Calculated properties

GGA-PBE run on C11b Cr2Al in I4/mmm (remark: without LO-TO splitting) finished: highest Γ-point phonon frequency = 382 1/cm
GGA-PBE run on Bi2O3 in P-3m1 finished: direction-averaged hole mass mh (harmonic mean) = 1.098 m_0